1. BiSc2NpO8 (Cmmm): HSE calculated smallest direct gap 1.12 eV
2. NaSrYCl6 (P-31c, #163): HSE calculated smallest direct gap 6.39 eV, calculated SOC-corrected band gap 6.25 eV